{"compound": "reaction RuCp2* → Ru(Cp)* + (Cp)* on Ru(0001) precovered with 7.5 CO per nm²", "system": "1.59 nm² cell", "method": "r²SCAN+rVV10//rev-vdW-DF2", "remark": "the same calculation in rev-vdW-DF2 missed its lab check on clean surfaces' barriers; DFT didn't follow the whole path; the clean surface's value is doubtful", "transition-state destabilisation relative to the clean surface, both energies referenced to the gas (positive = less stable) [eV]": -0.46}